Calculated properties

[r2SCAN+rVV10] GdI2Br [C2/m, monoclinic]: energy above the convex hull = 18 meV atom⁻¹, atomisation energy per atom = 3.92 eV/atom, mass per unit volume = 4.93 g cm⁻³, SOC-corrected formation energy = -1.738 eV/atom